compound & space group & functional & real part of the dielectric constant at a wavelength of 633 nm & ε″(633 nm) \\
\hline
monoclinic MgIn3Ga2 & No. 12 & r2SCAN meta-GGA & -35 & 28 \\
NiRhPt2 & I4/mmm & r2SCAN meta-GGA & -21 & 33 \\
rhombohedral Pd3Pb2Se2 & No. 166 & r2SCAN meta-GGA & 6.7 & 17 \\
orthorhombic Sr3Pd3In & No. 63 & r2SCAN meta-GGA & -4.8 & 9.4 \\
AgAu & Pmmn & r2SCAN meta-GGA & -15 & 3.9 \\
cubic CoGe2 & No. 225 & r2SCAN meta-GGA & 3.6 & 15 \\
cubic TaAl28 & No. 217 & r2SCAN meta-GGA & -52 & 33 \\
Sc4GaSe2S & P2/m & r2SCAN meta-GGA & 0.44 & 11 \\
tetragonal Zr2Ta2Rh & No. 139 & r2SCAN meta-GGA & -3.9 & 23 \\
Ag2Zn & I4/mmm & r2SCAN meta-GGA & -20 & 2.7 \\
rhombohedral Pd3Ge4 & No. 166 & r2SCAN meta-GGA & -7.2 & 18 \\
Ba3Al2Ge2 & C2/m & r2SCAN meta-GGA & 7.9 & 12 \\
Sc4Pt3Cu & Pm & r2SCAN meta-GGA & 0.63 & 15 \\
monoclinic La4Al13 & No. 12 & r2SCAN meta-GGA & -7.0 & 29 \\
Zr3ZnN & Pm-3m & r2SCAN meta-GGA & 11 & 24 \\
monoclinic CaYIn2Te4 & No. 10 & r2SCAN+rVV10 & 12 & 5.2 \\
orthorhombic HoAu & No. 63 & r2SCAN meta-GGA & -11 & 15 \\
tetragonal MgPd5S & No. 123 & r2SCAN meta-GGA & -10 & 21 \\
orthorhombic LaIr5P2 & No. 71 & r2SCAN meta-GGA & 7.6 & 29 \\
orthorhombic ZrTaB2 & No. 38 & r2SCAN meta-GGA & 5.6 & 18 \\
Ca2CuZn2Sb3 & P63/mmc & r2SCAN+rVV10 & 26 & 7.3 \\
α-Co & No. 194 & r2SCAN meta-GGA & -3.4 & 33 \\
orthorhombic BiNiTe & No. 31 & r2SCAN meta-GGA & 0.63 & 26 \\
hexagonal YSc6Zr & No. 187 & r2SCAN meta-GGA & -0.23 & 22 \\